Computed values

InLa2Ge in Amm2, (010) slab, film thickness 6.9 Å by r²SCAN (remark: doubtful: the cell's symmetry or starting geometry may have kept it from a lower structure) => near-Fermi-level density of states (DOS, window half-width ≈ 0.2 eV) 1.397 states/eV per atom